compound & symmetry & case & theory & remark & result \\
\hline
a shorted capacitor of polar (Pca21) Hf0.5Zr0.5O2 (001) between W(110) electrodes & - & 8 cation planes thick, ordered alloy, bcc W strained to fit the film, abrupt single-domain model, polarization counted from cubic fluorite, with Ru in place of the metal of the electrode's first plane at its top interface, polarized toward the top interface, at the interface that the polarization points toward & r²SCAN+rVV10 & not checked against measurements; an electrode reconstructed & areal density of O(film)–Ru(electrode) contacts 8.8 per nm²; minimum d(O–Ru) across the interface (film O, electrode Ru) 2.11 Å; average length of interfacial contacts between O atoms of the film and Ru atoms of the electrode 2.19 Å; areal density of Hf(film)–Ru(electrode) contacts 15.1 per nm²; minimum d(Hf–Ru) across the interface (film Hf, electrode Ru) 2.67 Å; average length of interfacial contacts between Hf atoms of the film and Ru atoms of the electrode 3.24 Å \\
B4C & Cm & Cl_{C} defect, at the 2a Wyckoff position, CN = 4 (B), d_avg = 1.56 Å, growth conditions most favourable for incorporation, Δμ(Cl) = -1.49 eV, Δμ(C) = -0.55 eV, zero = pure element & r²SCAN with HSE06 band edges & not converged with the cell's size; an unsure finite-size correction; not checked against measurements & formation energy E_f of the defect with charge +3 for a Fermi level at the top of the valence band 1.52 eV \\
gaseous CoCp(C2Me2) & - & name: (2-butyne)(cyclopentadienyl)cobalt & ωB97M-V//ωB97X-D3(BJ) & not checked against measurements & vertical detachment energy (VDE) of the anion 0.73 eV \\
gaseous IrCl2(OH) & - & name: dichloro(hydroxo)iridium & G0W0@ωB97X-D3(BJ)//ωB97X-D3(BJ) & not checked against measurements; a ground state's spin is unsure & ionization energy of occupied level 13, counted from the highest, degenerate levels grouped 32.0 eV \\
Si substituting for Ti at the coincidence interface of C54 TiSi2(001) with Ti-terminated TiN(111) & - & antisite coverage of one per 1.38 nm², surface unit cells matched 7:19, relative rotation 4.2°, -3.1% and -3.6% strain on TiN, a < b < c setting & PBEsol & the same calculation in r2SCAN missed its lab check; an idealized interface, with no sites tried inside the TiN; the host has moments that may be an artifact; the interface was relaxed in a higher electronic state; may depend strongly on the coverage; the conductor would break within itself first & change in work of separation per antisite atom from the Rice–Wang model, antisite on the TiN fracture surface, negative for embrittlement -0.25 eV \\
amorphous oxide of Ga and Zn in the atomic ratio 5:1 & - & O atom (bonded to 2 Ga and 1 Zn; 2.60 Å from the defect) at interstitial H (charge +1; as a hydroxyl; nearest metals Ga at 2.4 Å, Ga at 2.5 Å, Ga at 2.9 Å, Ga at 3.1 Å and Zn at 3.3 Å) & LAK on r²SCAN geometries & such values missed their lab check; a learned potential made the glass & C_Q (e²qQ/h) of ¹⁷O 4.40 MHz \\
amorphous Si3N4 with surface NH2 (4.3 nm⁻²) and NH (4.3 nm⁻²) & - & band of the scissor of NH2 bonded to Si (4 modes per cell) at the reacting site before the step N-H* + HfCl4 → N-HfCl3* + HCl, 1.2 nm² surface cell & PBEsol & such values missed their lab check in r2SCAN+rVV10; one small patch, and a learned potential made the glass & intensity-weighted mean harmonic frequency 1481 cm⁻¹ \\
gaseous SnBr3I & - & name: tribromoiodotin & binary-encounter-Bethe (BEB) theory on G0W0 levels//ωB97X-D3(BJ) & not checked against measurements & total electron impact ionisation cross-section at 100 eV 19.5 Å²; total electron impact ionisation cross-section at 200 eV 14.3 Å²; total electron impact ionisation cross-section at 500 eV 7.87 Å²; total electron impact ionisation cross-section at 1000 eV 4.64 Å² \\
CdSe (cadmium selenide) & P63mc & B4 structure, tensile axis ∥ [2-1-10], uniaxial stress state & r2SCAN & not checked against measurements & critical engineering strain ε_c at peak tensile stress 22 % \\
SiH2I2 + HN(CH3)2 → SiH2IN(CH3)2 + HI (gas-phase protonolysis) & - & - & ωB97X-D3(BJ) & - & newly formed Si–N bond distance in product 1 1.70 Å; Mayer bond order of the new Si-N bond in the first product 1.20; partial atomic charge (Hirshfeld) on Si in product 1 0.32 e; r_H–I (new bond in product 2) 1.61 Å; H-I Mayer BO (bond formed, product 2) 0.99 \\
Pca2_1 Hf0.5Zr0.5O2 (111) slab in vacuum (5 cation layers) & - & P along c, Hf and Zr ordered on alternate planes, 2 NH substituted for as many O per 45 Å² on each face & r²SCAN+rVV10 & not checked against measurements; includes the effect of the field from its faces' net charge & surface excess stress per side of the slab, parallel to the 7.14 Å cell axis (negative if compressive) 2.55 N/m; surface excess stress per side of the slab, at right angles to the 7.14 Å cell axis (negative if compressive) 3.33 N/m; per-face excess shear stress magnitude along the 7.14 Å cell vector 0.24 N/m \\
alpha-Al2O3 & R-3c & (La_{Al}–O_{i}) defect complex, charge +1, spin 1/2, about C1 symmetry, nucleus: O with 3 Al at 1.84 to 1.95 Å and 1 La at 2.52 Å, 3.34 Å from the atom with the most spin & r²SCAN on HSE06 geometries & in a test radical the isotropic part was over 25% off the all-electron value & ¹⁷O isotropic hyperfine coupling constant -18.4 MHz; uniaxial hyperfine constant b of the oxygen-17 nucleus (A∥ = a + 2b) -12.1 MHz \\
CuI(110) & - & reaction Cu* + I* + 2 pyridine(g) → Cu vacancy + CuI(py)2(g) (py = pyridine) at a top Cu atom (originally bonded to 3 I), 1.52 nm² supercell & r²SCAN+rVV10 & not checked against measurements; includes a rearrangement of the surface; the vacancy's form may be peculiar to r2SCAN+rVV10 & total reaction energy per atom removed 1.04 eV \\
bare Si(100), with buckled dimers (p(2×2)) & - & Cl atom (in Cl3Mo; bonded to Mo, and to Si of the surface; one of 2 alike) of reacted MoCl5 (split into Cl3Mo (on Si) and 2 × Cl (on Si)), coverage 0.85 per nm² & r²SCAN ΔSCF on r²SCAN+rVV10 geometries & not checked against measurements; other products may be lower & ΔBE(Cl 2p3/2) vs. Cl bonded to H in HCl(g) -3.38 eV; initial-state term of ΔE_B(Cl 2p3/2) relative to Cl attached to H in HCl gas 0.41 eV; final-state component ΔE_final of the Cl 2p3/2 shift from Cl bonded to H in HCl gas -3.79 eV \\
amorphous multicomponent oxide with In, Ga and Zn cations in a mole ratio of 5:1:3 & - & Ga atom (bonded to 4 O; 3.93 Å from the defect) at interstitial H (charge -1; as H on metal; nearest metals Zn at 1.7 Å, In at 1.9 Å, Zn at 2.5 Å, Ga at 2.9 Å and In at 3.2 Å) & HSE06 on r²SCAN geometries & such values missed their lab check; a learned potential made the glass; usually not the lowest form at this charge & ⁷¹Ga C_Q 21.6 MHz \\
Zn on Si's site near the interface of amorphous SiO2 on amorphous InGaZnO4 (model 2) & - & 1.6 Å into the amorphous SiO2 from interface 2, at a site bonded to 4 O & HSE06 & one site in one model; a metastable level; includes a wider rearrangement of the stack; not converged with the cell's size; this method missed its lab check; includes rebonding & total mass-weighted displacement, 0/-1 28.7 amu^½ Å \\
[CH3][N]1[SiH]2[N]([CH3])[C]12[CH3] adsorbed on Ni/Si-terminated NiSi(010) (axes b < a < c) & - & - & optB88-vdW//rev-vdW-DF2 & the same calculation in rev-vdW-DF2 missed its lab check; a pose with a barely broken bond is lower; some starts fell apart, so it may be short-lived & ΔE_ads (negative for stable adsorption) -3.21 eV; E_form using CH4, NH3, SiH4 and H2 gases as references 2.10 eV \\
amorphous multicomponent oxide with In, Ga and Zn cations in a mole ratio of 4:1:1 & - & In atom (neighbours O at 2.04, 2.09, 2.15 and 2.16 Å; H at 1.86 Å; nearest metal Ga at 3.15 Å; 1.86 Å from the defect) at interstitial H (charge -1; as H on metal; nearest metals In at 1.9 Å, In at 2.0 Å, In at 2.7 Å, In at 2.9 Å and In at 3.5 Å) & r2SCAN & not checked against measurements; a learned potential made the glass; usually not the lowest form at this charge; without the cell's charged background, about 0.2 eV higher per unit of positive charge; with the core hole its sign may differ & In 1s binding energy shift in the initial-state approximation, relative to the In mean in the pristine film 0.03 eV; defect-induced initial-state shift in the In 1s binding energy of the same atom -0.16 eV \\
AlN(10-10), with one OH on each top Al and one H on each top N & - & reaction O-H* + Ti(NMe2)4 → O-Ti(NMe2)3* + HNMe2 (first ligand exchange), 0.93 nm² cell & HSE06-D3(BJ)//r²SCAN+rVV10 & r2SCAN+rVV10 missed its lab check on barriers; a lower path may exist; other bonds change too & ΔE‡_rev (adsorbed products) 0.57 eV \\
bare GaSb(110) & - & etch step *GaCl + HCl(g) → *GaCl-Cl + H (on 1 Sb) (HCl splitting its H-Cl bond; once the site has reacted with 1 HCl), 1.58 nm² cell & RPBE//r²SCAN+rVV10 & not checked against measurements; other bonds change too; the product isn't quite the equation's & reaction energy from separated reactants to product -0.37 eV \\
(101) α-cristobalite SiO2 bearing 4.9 NH2 groups per nm² & - & etch step (*O)2SiF2 + HCl(g) → (*O)SiClF2 + *OH (HCl breaking the Si-O back bond; once the site has reacted with 1 HF), cell area 1.63 nm² & HSE06-D3(BJ)//r²SCAN+rVV10 with a CCSD(T) cluster correction & r2SCAN+rVV10 missed its lab check on barriers; a proton is already shared or passed in the adsorbed state; the surface is metastable, as it has a lower form & forward barrier from the adsorbed state 1.71 eV; overall activation barrier ΔE‡ (largest uphill difference between any state and a subsequent one) 1.71 eV \\
amorphous multicomponent oxide with In, Ga and Zn cations in a mole ratio of 1:4:1 & - & Ga atom (bonded to 4 O; 3.58 Å from the defect) (the lower in shift of 2 such) at an O vacancy (charge +2; the missing O was bonded to 2 Ga and 2 Zn; nearest metals Ga at 2.0 Å, Zn at 2.4 Å, Ga at 2.8 Å, Zn at 2.9 Å and Zn at 3.3 Å) & r2SCAN & not checked against measurements; a learned potential made the glass; without the cell's charged background, about 0.2 eV higher per unit of positive charge; with the core hole its sign may differ & Ga 1s binding energy shift in the initial-state approximation, relative to the Ga mean in the pristine film -0.23 eV; defect-induced initial-state shift in the Ga 1s binding energy of the same atom -0.03 eV \\
clean (100) face of germanium with p(2×2)-ordered buckled dimers & - & band of the antisymmetric N-C stretch of CH3 bonded to N (mixed with the rock of CH3 bonded to N; the higher in wavenumber of 2 such; 4 modes per cell) at the reacting site after the step Hf(NMe2)4 → Hf(NMe2)3* + NMe2*, 1.3 nm² surface cell & PBEsol & another conformer than in r2SCAN+rVV10; the product may have lower forms & average bond length for the stretching mode 1.448 Å \\
As vacancy near the Al2O3/cation-terminated In0.5Ga0.5As(001) interface & - & 4.9 Å into the In0.5Ga0.5As from interface 1, the upper cation-terminated (001) face of In0.5Ga0.5As against Al2O3, at a site bonded to 2 Ga + 2 In, Fermi level at the VBM of In0.5Ga0.5As, against grey As & HISS & one site in one model; the defect moves or rebonds away from this site; not checked against measurements & defect formation energy in charge state -3 7.03 eV \\
an extra Ti atom in amorphous Ru72B28 & - & relaxed from the largest voids, mean over sites & r2SCAN & this method missed its lab check; a learned potential made the glass; other atoms move most in some hops; single hops understate the barrier to diffusion & min E_m (single hop) 1.73 eV \\
baddeleyite-type HfO2 & - & (F_{O}–S_{O}) defect complex, lowest-energy configuration for each charge state & r2SCAN & not checked against measurements & V_rel (q = -1, E_F = VBM) 15.5 Å^3; defect relaxation volume in charge state -1 at E_F = E_CBM 14.7 Å^3; rate of change of the formation energy with equibiaxial tensile strain in (001), charge -1, Fermi level at the top of the valence band -151 meV/%; ∂E_form/∂ε for [100] uniaxial loading with free lateral relaxation, tensile strain positive, charge -1, Fermi energy at the VBM -160 meV/% \\
B3 AlP & - & H_{i} defect, -1 charge state, 1 × 10²⁰ defects per cm³, excluding phonon scattering by free carriers & r²SCAN + T-matrix and Boltzmann transport & this method missed its lab check on dopants that give free carriers; the defect's scattering is probably a little low & mean defect-induced phonon scattering rate at 1 THz 0.26 ns⁻¹; mean defect-induced phonon scattering rate at 1.5 THz 2.6 ns⁻¹; mean defect-induced phonon scattering rate at 2 THz 60 ns⁻¹; mean defect-induced phonon scattering rate at 3 THz 86 ns⁻¹; mean defect-induced phonon scattering rate at 4 THz 90 ns⁻¹; mean defect-induced phonon scattering rate at 6 THz 45 ns⁻¹ \\
bare Al(111) & - & band of the symmetric C-H stretch of CH3 bonded to Si (3 modes per cell) at the reacting site after the step SiMe3(NMe2) → SiMe3* + NMe2*, 1.1 nm² cell & rev-vdW-DF2 & such values missed their lab check in r2SCAN+rVV10; the product may have lower forms & intensity-weighted mean harmonic frequency 2915 cm⁻¹ \\
amorphous oxide of Ga and Zn in the atomic ratio 1:5 & - & O atom (bonded to 1 Ga and 3 Zn; 3.61 Å from the defect) at interstitial H (charge +1; as a hydroxyl; nearest metals Zn at 2.4 Å, Zn at 2.5 Å, Zn at 2.6 Å, Zn at 2.8 Å and Zn at 2.8 Å) & HSE06 on r²SCAN geometries & such values missed their lab check; a learned potential made the glass & C_Q (e²qQ/h) of ¹⁷O -1.98 MHz \\
Ta2C (tantalum carbide) & P-3m1 & Ge_{C} defect, chemical-potential range limited by precipitation of the pure elements or by vacancies forming spontaneously, without other compounds as competing phases & r2SCAN & not checked against measurements & Ge impurity formation energy in the Ta-rich limit, referenced to bulk Ge 2.94 eV; Ge impurity formation energy in the C-rich limit, referenced to bulk Ge 5.13 eV \\
N2O* decomposition to NO* and N* on the (111) face of rhodium carrying 1.9 acetylacetonate groups per square nanometer & - & 1.57 nm² cell, acac: acetylacetonate & optB88-vdW//rev-vdW-DF2 & the same calculation in rev-vdW-DF2 missed its lab check on clean surfaces' barriers; the clean surface's cell may differ in width & transition-state energy relative to that on the clean surface, both referenced to the gas phase -0.01 eV \\
amorphous HfO2 and amorphous SiO2 between TiN(001) electrodes with 1.7 more O per nm² & - & O atom (bonded to 3 Hf at 1.98 to 2.45 Å; 2.7 Å from the defect's centre; 2.6 Å into the amorphous HfO2 from the electrode's outer plane) at a Ti vacancy (in the electrode's outer plane against the amorphous HfO2) in a stack & PBEsol ΔSCF on r²SCAN geometries & atoms' shifts narrowly missed their lab check; one small model of the interface; the stack has a lower, rebuilt form; the oxide's binding energies are probably too high & O 1s core-electron binding energy (CEBE) from the Fermi level, with one-line calibration to experiment 530.45 eV \\